Simulation summary

1. B2 nickel monoaluminide, Fe_Al: DFT-PBEsol (remark: not checked against measurements) isotropic principal value of the elastic dipole (positive if it expands the crystal) -1.4 eV
2. C [Fd-3m], Ag on C's site, in its lowest form at each charge: DFT (r2SCAN) isotropic principal value of the elastic dipole (positive if it expands the crystal) (charge 0) 39.7 eV
3. bcc tantalum, Rh_Ta: RPBE (remark: the same calculation in PBEsol missed its lab check) isotropic principal value of the elastic dipole (positive if it expands the crystal) -6.2 eV
4. W [Im-3m], Nb on W's site: DFT (r2SCAN) (remark: the same calculation in PBEsol missed its lab check) isotropic principal value of the elastic dipole (positive if it expands the crystal) 3.3 eV
5. silicon-I, Ge_Si, ground-state structure at each charge state q: DD-r2SCAN isotropic principal value of the elastic dipole (positive if it expands the crystal) (charge 0) 1.3 eV
6. B2 RuAl [Pm-3m], Nb on Ru's site: DFT-PBEsol (remark: not checked against measurements) isotropic principal value of the elastic dipole (positive if it expands the crystal) 9.4 eV
7. rocksalt titanium nitride, B_N: RPBE (remark: not checked against measurements) isotropic principal value of the elastic dipole (positive if it expands the crystal) 5.3 eV
8. zincblende indium phosphide, Al_i, in the lowest-energy configuration along its migration path: DFT (r2SCAN) (remark: this method missed its lab check) isotropic principal value of the elastic dipole (positive if it expands the crystal) (charge +3, Fermi level at the valence band top) 10.3 eV
9. B1 tantalum carbide, Cd_Ta: DFT (r2SCAN) (remark: not checked against measurements) isotropic principal value of the elastic dipole (positive if it expands the crystal) 9.4 eV
10. 3C-silicon carbide [F-43m], B_C, ground-state structure at each charge state q: hybrid DFT (HSE06) (remark: not checked against measurements) isotropic principal value of the elastic dipole (positive if it expands the crystal) (charge -1, Fermi level at the valence band top) 7.7 eV
11. NiSi2 [Fm-3m], Cd on Ni's site: DFT (r2SCAN) (remark: not checked against measurements) isotropic principal value of the elastic dipole (positive if it expands the crystal) 23.0 eV
12. cubic BN, Zn on B's site, in its lowest form at each charge: hybrid DFT (HSE06) (remark: not checked against measurements) isotropic principal value of the elastic dipole (positive if it expands the crystal) (charge -1, Fermi level at the valence band top) 25.1 eV
13. face-centered cubic rhodium, Pt_Rh: RPBE (remark: the same calculation in PBEsol missed its lab check) isotropic principal value of the elastic dipole (positive if it expands the crystal) 2.3 eV